First-principles data

| formula | system | functional | remark | result |
|---|---|---|---|---|
| reaction Al(Cp)* → Al* + (Cp)* on Al-terminated NiAl(100) | - | harmonic transition-state theory on RPBE//rev-vdW-DF2 | the barrier may be far too high, as the path may not begin at the reactant's lowest pose | 300 °C reverse rate constant per site at unit coverages, log10(k/s⁻¹) -0.9; log10 of the reaction probability per incident gas molecule at 300 °C 0.0 |
| the reaction RuH(PF3)* → RuH* + PF3* on Al/Ru-terminated RuAl(110) | - | harmonic transition-state theory on r²SCAN+rVV10//rev-vdW-DF2 | the same calculation in rev-vdW-DF2 missed its lab check on barriers; the saddle has no imaginary mode on a rigid slab; the slab's lower magnetic state isn't used | 300 °C reverse rate constant per site at unit coverages, log10(k/s⁻¹) 11.9 |
| CH$_3$CH$_2$OH* dissociation to CH$_3$CH$_2$O* + H* on Cl/Mo(110) with 8.9 Cl atoms/nm² | periodic surface cell of 1.12 square nanometres | harmonic transition-state theory on optB88-vdW//rev-vdW-DF2 | the same calculation in rev-vdW-DF2 missed its lab check on clean surfaces' barriers; the layer rearranges into a higher form than its reference, and a lower one may exist | 300 °C reverse rate constant per site at unit coverages, log10(k/s⁻¹) 2.5 |
| reaction CoCp(CO)2* + O* → Co(cyclo[CCHCHCHCH])(CO)2* + OH* on Co(0001) | - | harmonic transition-state theory on RPBE//rev-vdW-DF2 | a ligand is bound by another atom than usual; an adsorbate's ring lies on the surface, and has nearly left its metal | 300 °C reverse rate constant per site at unit coverages, log10(k/s⁻¹) 6.8 |
| the reaction NiCl2* + H* → NiCl* + HCl* on Ni-terminated δ-Ni2Si(100) (axes b < a < c) precovered with 11.5 H per nm² | 1.05 nm² cell | harmonic transition-state theory on optB88-vdW//rev-vdW-DF2 | the same calculation in rev-vdW-DF2 missed its lab check on clean surfaces' barriers; an adsorbed state may be short-lived; the layer rearranges into a higher form than its reference, and a lower one may exist; the path's real top is probably higher; only an estimate, as no saddle converged | 300 °C reverse rate constant per site at unit coverages, log10(k/s⁻¹) 5.5 |
| the reaction SiH3Cl* → SiH3* + Cl* on Si-terminated TaSi2(10-12) precovered with 7.9 Br per nm² | 1.53 nm² cell | harmonic transition-state theory on r²SCAN+rVV10//rev-vdW-DF2 | the same calculation in rev-vdW-DF2 missed its lab check on clean surfaces' barriers; the surface itself rearranges; the layer rearranges into a lower form than its reference; an adsorbed state may be short-lived; the layer has a lower arrangement that the search missed; the layer rearranges into a higher form than its reference, and a lower one may exist; may include a further rebuilding of the surface | 300 °C reverse rate constant per site at unit coverages, log10(k/s⁻¹) 5.2 |
| the reaction Si2H6* → SiH3SiH2* + H* on Ru(10-15) precovered with 2.4 Me-amd per nm² | 1.69 nm² cell, Me-amd: N,N'-dimethylacetamidinate | harmonic transition-state theory on rev-vdW-DF2 | this method missed its lab check on clean surfaces' barriers; an adsorbate has partly split; an adsorbed state may be short-lived | 300 °C reverse rate constant per site at unit coverages, log10(k/s⁻¹) 8.4 |
| the reaction HCOOH* + F* → HCOO* + HF* on Ir(211) precovered with 12.8 F per nm² | 1.09 nm² cell | harmonic transition-state theory on RPBE//rev-vdW-DF2 | the layer rearranges into a higher form than its reference, and a lower one may exist; an adsorbed state may be short-lived | 300 °C reverse rate constant per site at unit coverages, log10(k/s⁻¹) 11.1 |
| elementary step CH$_3$CH$_2$CH$_3$* → CH$_3$CH$_2$CH$_2$* + H* at the Si/Ti-terminated (0001) surface of Ti$_5$Si$_3$ | - | harmonic transition-state theory on RPBE//rev-vdW-DF2 | the program warned about an electronic state | 300 °C reverse rate constant per site at unit coverages, log10(k/s⁻¹) -5.3; log10 of the reaction probability per incident gas molecule at 300 °C -11.4 |
| Zn(C$_2$H$_5$)(acac)* → Zn(C$_2$H$_5$)* + acac* on Pt(111) | acac: acetylacetonate | harmonic transition-state theory on RPBE//rev-vdW-DF2 | - | 300 °C reverse rate constant per site at unit coverages, log10(k/s⁻¹) 12.6; log10 of the reaction probability per incident gas molecule at 300 °C -7.3 |
| the reaction Rh(EtCp)(chd)* + H* → Rh(chd)* + EtCpH* on Rh(211) | EtCpH: 1-ethylcyclopentadiene, chd: 1,3-cyclohexadiene | harmonic transition-state theory on r²SCAN+rVV10//rev-vdW-DF2 | the same calculation in rev-vdW-DF2 missed its lab check on barriers; the path may rise further; only an estimate, as no saddle converged; the slab's lower magnetic state isn't used | 300 °C reverse rate constant per site at unit coverages, log10(k/s⁻¹) -22.7 |
| Si$_3$H$_8$_ads + Cl_ads → SiH$_3$SiH$_2$SiH$_2$_ads + HCl_ads on the NiSi(010) surface (axes b < a < c) terminated by both Ni and Si | - | harmonic transition-state theory on rev-vdW-DF2 | this method missed its lab check on barriers; an adsorbate has partly split | 300 °C reverse rate constant per site at unit coverages, log10(k/s⁻¹) 6.7 |
| the reaction SiCl4* → SiCl3* + Cl* on Si-terminated Mo3Si(110) precovered with 8.9 C per nm² | 1.35 nm² cell | harmonic transition-state theory on optB88-vdW//rev-vdW-DF2 | the same calculation in rev-vdW-DF2 missed its lab check on clean surfaces' barriers; the surface itself rearranges; an adsorbed state may be short-lived; may include a further rebuilding of the surface; a lower path may have been missed | 300 °C reverse rate constant per site at unit coverages, log10(k/s⁻¹) -3.1 |
| decomposition of adsorbed SiHCl$_3$ to adsorbed SiCl$_3$ and adsorbed H on silicon-terminated tetragonal WSi$_2$(112) with 14.5 extra silicon atoms preadsorbed per square nanometer | periodic surface cell of 1.24 square nanometres | harmonic transition-state theory on r²SCAN+rVV10//rev-vdW-DF2 | the same calculation in rev-vdW-DF2 missed its lab check on clean surfaces' barriers; the surface itself rearranges; the search may have missed a lower arrangement of the layer | 300 °C reverse rate constant per site at unit coverages, log10(k/s⁻¹) -5.3 |
| reaction Si2H6* → 2 SiH3* on Si-terminated PtSi(011) (axes b < a < c) precovered with 15.8 Si per nm² | periodic surface cell of 1.58 square nanometres | harmonic transition-state theory on rev-vdW-DF2 | this method missed its lab check on clean surfaces' barriers; the surface itself rearranges; the layer rearranges into a lower form than its reference; the search may have missed a lower arrangement of the layer | 300 °C reverse rate constant per site at unit coverages, log10(k/s⁻¹) -8.8 |
| reaction NH* → H* + N* on Al/Co-terminated CoAl(110) precovered with 14.3 Al per nm² | periodic surface cell of 0.91 square nanometres | harmonic transition-state theory on optB88-vdW//rev-vdW-DF2 | the same calculation in rev-vdW-DF2 missed its lab check on clean surfaces' barriers; the surface itself rearranges | 300 °C reverse rate constant per site at unit coverages, log10(k/s⁻¹) -3.7 |